Simulation summary

Si at an Ru site in a-Ru37Ta37N26, site-averaged by PBEsol on r2SCAN geometries (remark: not checked against measurements; a learned potential made the glass; only 1 site gave a value; sites were chosen for an easy hop of the host's atom) → vacancy binding energy, Eb, with a neighbouring Ru vacancy (positive if attractive) 0.56 eV, activation energy of the vacancy hop relative to that of Ru itself (difference in barriers minus vacancy binding) -0.69 eV
Hf at an Ru site in a-Ru50Ta50, site-averaged by PBEsol on r2SCAN geometries (remark: not checked against measurements; a learned potential made the glass; only 2 sites gave a value; sites were chosen for an easy hop of the host's atom) → vacancy binding energy, Eb, with a neighbouring Ru vacancy (positive if attractive) 0.36 eV, migration barrier into a neighboring Ru vacancy 0.21 eV
Ag on Ru's site in amorphous Ru80P20, mean over sites by r²SCAN (remark: not checked against measurements; a learned potential made the glass; sites were chosen for an easy hop of the host's atom) → vacancy binding energy, Eb, with a neighbouring Ru vacancy (positive if attractive) 0.42 eV, migration barrier into a neighboring Ru vacancy 0.66 eV
Ti at an Ru site in a-Ru80P20, site-averaged by RPBE on r2SCAN geometries (remark: not checked against measurements; a learned potential made the glass; sites were chosen for an easy hop of the host's atom) → vacancy binding energy, Eb, with a neighbouring Ru vacancy (positive if attractive) 0.18 eV, migration barrier into a neighboring Ru vacancy 0.34 eV
Mo at an Ru site in a-Ru37Ta37N26, site-averaged by PBEsol on r2SCAN geometries (remark: not checked against measurements; a learned potential made the glass; only 2 sites gave a value; sites were chosen for an easy hop of the host's atom) → vacancy binding energy, Eb, with a neighbouring Ru vacancy (positive if attractive) 0.10 eV, migration barrier into a neighboring Ru vacancy 0.87 eV, activation energy of the vacancy hop relative to that of Ru itself (difference in barriers minus vacancy binding) -0.62 eV
W at an Ru site in a-Ru50Ta50, site-averaged by RPBE on r2SCAN geometries (remark: not checked against measurements; a learned potential made the glass; some hops don't start from their lowest state; only 2 sites gave a value; sites were chosen for an easy hop of the host's atom) → vacancy binding energy, Eb, with a neighbouring Ru vacancy (positive if attractive) -0.21 eV, migration barrier into a neighboring Ru vacancy 0.48 eV
Al at an Ru site in a-Ru80P20, site-averaged by PBEsol on r2SCAN geometries (remark: not checked against measurements; a learned potential made the glass; sites were chosen for an easy hop of the host's atom) → vacancy binding energy, Eb, with a neighbouring Ru vacancy (positive if attractive) 0.19 eV, migration barrier into a neighboring Ru vacancy 0.38 eV
Cu at an Ru site in a-Ru46W28N26, site-averaged by r²SCAN (remark: not checked against measurements; a learned potential made the glass; only 2 sites gave a value; sites were chosen for an easy hop of the host's atom) → vacancy binding energy, Eb, with a neighbouring Ru vacancy (positive if attractive) 0.20 eV